Calculated properties

Calculations on the reaction CH3NC(CH3)O* + O* → CH3C(O)NCH2* + OH* on the Ir(111) surface with rev-vdW-DF2 (remark: not checked against measurements) yield a reaction energy relative to isolated adsorbed species, without coadsorbate interactions of 0.18 eV.
Calculations on SiFCH3* dissociation to CH3* + SiF* on Si-terminated WSi2(112) (tetragonal phase) with rev-vdW-DF2 (remark: not checked against measurements; the surface itself rearranges) yield a reaction energy relative to isolated adsorbed species, without coadsorbate interactions of -0.08 eV.
With r2SCAN+rVV10//rev-vdW-DF2, we obtain for cyclo[CH2CH2CH2CH2CH2CH2]* → cyclo[CH2CH2CH2CH2CH2CH]* + H* on Ru(10-11) (remark: not checked against measurements) a reaction energy relative to isolated adsorbed species, without coadsorbate interactions of -0.53 eV.
Calculations on the AlH(CH3)Cl* → Al(CH3)Cl* + H* step on the Al-terminated γ-TiAl(110) slab with optB88-vdW//rev-vdW-DF2 (remark: this method puts whole depositions too far uphill) yield a reaction energy relative to isolated adsorbed species, without coadsorbate interactions of -0.44 eV.
Calculations on the reaction O-[C6H15Si]* + Hf(NMe2)4 → O-Hf(NMe2)3* + [C6H15Si]NMe2 (Hf(NMe2)4 = tetrakis(dimethylamido)hafnium) at a full inhibitor layer of butyl(dimethylamino)dimethylsilane (bound by SiMe2(nBu)(NMe2) + H* → SiC6H15* + C2H7N; 2.1 per nm²), less one molecule per cell, on amorphous SiO2 with 4.1 OH per nm² (1.45 nm² cell) with optB88-vdW//r2SCAN+rVV10 (remark: not checked against measurements; one patch of a glass that a learned potential made; the slab has a lower form) yield an adsorbed-product state energy with respect to the isolated reactants of -0.81 eV and an overall energy change of reaction from isolated reactants to isolated products of -0.04 eV.
Calculations on the etch step (*Si)SiH3 + H(g) → *Si• + SiH4(g) (H• breaking the last Si-Si back bond; once the site has reacted with 2 H2) on (2×1) Si0.5Ge0.5(100) with one hydrogen atom chemisorbed on each atom of the surface dimers (at a site with one Si that starts bonded to H at 1.48, H at 1.49, H at 1.49 and Si at 2.35 Å, whose 2.35 Å bond breaks, 1.22 nm² cell) with r2SCAN+rVV10 (remark: not checked against measurements; may include the relief of strain in an etched pit; one random arrangement of the alloy) yield a relative energy of the separated products (separated reactants = 0) of -1.32 eV, a ΔE (separated reactants → adsorbed products) of -1.57 eV and a desorption energy of the gas-phase product of 0.25 eV.
Calculations on the reaction N-H* + CoCp2 → N-Co(C5H5)* + CpH (CoCp2 = bis(cyclopentadienyl)cobalt) on a-Si3N4 with an areal density of 4.3 per nm² for NH2 and 4.3 per nm² for NH (simulation cell cross-section 1.16 nm²) with rev-vdW-DF2//r2SCAN+rVV10 (remark: not checked against measurements; its edge-sharing tetrahedra may be unusually reactive; one patch of a glass that a learned potential made; the slab has a lower form) yield an adsorbed-product state energy with respect to the isolated reactants of -0.12 eV and an energy of the separated products relative to the separated reactants, with surface annealing of 1.57 eV.
With RPBE//rev-vdW-DF2, we obtain for dissociation of adsorbed SiClI3 into SiI3* and Cl* on Si-terminated NiSi2(111) (remark: not checked against measurements) a reaction energy relative to isolated adsorbed species, without coadsorbate interactions of -1.08 eV.
With rev-vdW-DF2, we obtain for CH2CC* dissociation to CHCC* + H* at the (0001) surface of cobalt (remark: not checked against measurements) a reaction energy relative to isolated adsorbed species, without coadsorbate interactions of 0.12 eV.
With HSE06-D3(BJ)//r2SCAN+rVV10, we obtain for the reaction SiH2I2 → SiH2I* + I* (opening one of the surface's Si-Si bonds) on Si(100)-(2×1):H with one H per dimer atom (simulation cell cross-section 1.18 nm²) (remark: not checked against measurements) an adsorbed-product state energy with respect to the isolated reactants of -0.66 eV.
Calculations on CH3C(CH)CH3* dissociation to CH3C(C)CH3* + H* at the (110) surface of tungsten with RPBE//rev-vdW-DF2 (remark: not checked against measurements) yield a reaction energy relative to isolated adsorbed species, without coadsorbate interactions of -0.60 eV.
Calculations on the step in which adsorbed Al(CH3)2Cl and adsorbed RuCl4 react to give adsorbed Al(CH3)2Cl2 and adsorbed RuCl3 on Al-terminated RuAl(100) with rev-vdW-DF2 (remark: this method puts whole depositions too far uphill; a bond is so stretched that an adsorbate may be little more than its pieces) yield a reaction energy relative to isolated adsorbed species, without coadsorbate interactions of -0.10 eV.
Calculations on the etch step *MoF2 + *F → MoF3(g) (the Mo is an adatom, and takes F from the terrace) on Mo(110) with 3.6 F per nm² on its terrace (1.12 nm² cell) with RPBE//r2SCAN+rVV10 (remark: not checked against measurements; a structure isn't fully relaxed; its electronic state is in doubt) yield a reaction energy with the products still adsorbed of 0.71 eV.
With HSE06-D3(BJ)//r2SCAN+rVV10, we obtain for the reaction O-H* + HfCl4 → O-HfCl3* + HCl at a full inhibitor layer of butanal (bound by butanal + H* → C4H9O*; 3.0 per nm²) on hydroxylated m-ZrO2(-111) with 4.5 bridging OH/nm² (simulation cell cross-section 1.33 nm²) (remark: not checked against measurements; other bonds change too) an overall energy change of reaction from isolated reactants to isolated products of -2.26 eV.
Calculations on cyclo[CCHCH(O)CHCHCH]* → cyclo[CCCH(O)CHCHCH]* + H* on Rh(211) with optB88-vdW//rev-vdW-DF2 (remark: not checked against measurements) yield a reaction energy relative to isolated adsorbed species, without coadsorbate interactions of -0.36 eV.
With optB88-vdW//rev-vdW-DF2, we obtain for the dissociation of adsorbed CH3CH into adsorbed CH3 and CH on the Si-terminated NbSi2(10-12) surface (remark: not checked against measurements) a reaction energy relative to isolated adsorbed species, without coadsorbate interactions of -0.44 eV.
Calculations on CH3CH2CH2N(CH3)CH3* dissociation to CH3CHCH2N(CH3)CH3* + H* on the NiSi(111) surface exposing both Ni and Si with r2SCAN+rVV10//rev-vdW-DF2 (remark: not checked against measurements) yield a reaction energy relative to isolated adsorbed species, without coadsorbate interactions of -0.64 eV.
Calculations on CH3CH2CH(ads) → CH3CH2C(ads) + H(ads) on TiSi(210) (Si termination, b < c < a setting) with r2SCAN+rVV10//rev-vdW-DF2 (remark: not checked against measurements) yield a reaction energy relative to isolated adsorbed species, without coadsorbate interactions of 0.40 eV.
With optB88-vdW//rev-vdW-DF2, we obtain for splitting of Al(C2H5)Cl* into AlCl* + C2H5* on the mixed aluminum/cobalt-terminated CoAl(110) surface (remark: this method puts whole depositions too far uphill) a reaction energy relative to isolated adsorbed species, without coadsorbate interactions of -0.06 eV.
With rev-vdW-DF2, we obtain for the dissociation step *CHCC → *CH + *C2 on the (111) facet of Cu (remark: not checked against measurements) a reaction energy relative to isolated adsorbed species, without coadsorbate interactions of 1.08 eV.
Calculations on the reaction Mo(CO)5* + H2 → Mo(CO)4(H2)* + CO on a-TiO2 slab with 4.1 OH per nm² following Mo(CO)6 → Mo(CO)5(ads) + CO(g) (simulation cell cross-section 1.46 nm²) with HSE06-D3(BJ)//r2SCAN+rVV10 (remark: not checked against measurements; one patch of a glass that a learned potential made) yield an adsorbed-product state energy with respect to the isolated reactants of 0.63 eV, an overall energy change of reaction from isolated reactants to isolated products of 0.83 eV and a desorption energy of the gaseous by-product of 0.20 eV.
Calculations on the elementary step RhH(ads) → Rh(ads) + H(ads) on the Si-terminated (011) surface of MnP-type RhSi (axes b < a < c) with optB88-vdW//rev-vdW-DF2 (remark: this method puts whole depositions too far uphill) yield a reaction energy relative to isolated adsorbed species, without coadsorbate interactions of 0.10 eV.
With ωB97M-V//r2SCAN+rVV10, we obtain for the etch step F2(g) → 2 F (together on 1 Se) (F2 breaking its F-F bond) on monolayer WSe2 (1.51 nm^2 surface supercell) (remark: not checked against measurements) a product energy with respect to the separated reactants of -1.68 eV.
With r2SCAN+rVV10//rev-vdW-DF2, we obtain for Al(CH3)* + H* → Al* + CH4* on Al/Ir-terminated IrAl(110) (remark: this method puts whole depositions too far uphill) a reaction energy relative to isolated adsorbed species, without coadsorbate interactions of 1.11 eV.
Calculations on CH3OH* → CH3O* + H* on the Si-terminated tetragonal MoSi2(112) surface with RPBE//rev-vdW-DF2 (remark: not checked against measurements) yield a reaction energy relative to isolated adsorbed species, without coadsorbate interactions of -1.35 eV.
Calculations on I loss from adsorbed MoNI to give MoN* and I* on β-Mo2N(001) with Mo/N termination with optB88-vdW//rev-vdW-DF2 (remark: this method puts whole depositions too far uphill) yield a reaction energy relative to isolated adsorbed species, without coadsorbate interactions of 0.13 eV.
With optB88-vdW//rev-vdW-DF2, we obtain for the reaction SiH3SiH2SiH2* → SiH2SiH2* + SiH3* on Ni-terminated δ-Ni2Si(100) (axes b < a < c) (remark: not checked against measurements; an adsorbate has partly split) a reaction energy relative to isolated adsorbed species, without coadsorbate interactions of -0.59 eV.
Calculations on the reaction CCHCHCC* → CHCC* + CHC* on Al/Ni-terminated NiAl(110) with optB88-vdW//rev-vdW-DF2 (remark: not checked against measurements) yield a reaction energy relative to isolated adsorbed species, without coadsorbate interactions of 0.88 eV.
Calculations on the reaction H* + H* → H2(g) (recombinative desorption) with one atom from each of two neighbouring top atoms that aren't dimerised (GeH-H and GeH-H) on H-covered Ge(001)-2×1, strained by +1.5% in its plane (2.64 nm² cell) with HSE06-D3(BJ)//r2SCAN+rVV10 with a ωB97M-V cluster correction (remark: not checked against measurements) yield a ΔE_rxn (separated products) of 0.08 eV, a ΔEr to the adsorbed product state, prior to desorption of 0.06 eV and a desorption energy of the gaseous product of 0.02 eV.
Calculations on the reaction H(g) + H* → H2(g) (abstraction by a radical) at a surface Si atom on H-covered 4H-SiC(11-20) (periodic surface cell, 1.07 nm²) with RPBE//r2SCAN+rVV10 (remark: not checked against measurements) yield a reaction energy after desorption of the gaseous product, relative to the separated reactants of -0.88 eV, a ΔE_rxn from the separated reactants to the adsorbed products, prior to desorption of -0.86 eV and a desorption energy of the gaseous product of -0.02 eV.
With r2SCAN+rVV10//rev-vdW-DF2, we obtain for COOH* dissociation to CO2* + H* on Si-terminated PtSi(011) (cell axes ordered b < a < c) (remark: not checked against measurements) a reaction energy relative to isolated adsorbed species, without coadsorbate interactions of -0.73 eV.
Calculations on the reaction HfCp2Cl2 → HfC10H10Cl* + Cl* (HfCp2Cl2 = dichlorobis(cyclopentadienyl)hafnium) on amorphous HfO2 with 6.7 OH/nm² (simulation cell cross-section 1.19 nm²) with r2SCAN+rVV10 (remark: not checked against measurements; one patch of a glass that a learned potential made) yield an adsorbed-product state energy with respect to the isolated reactants of -1.44 eV.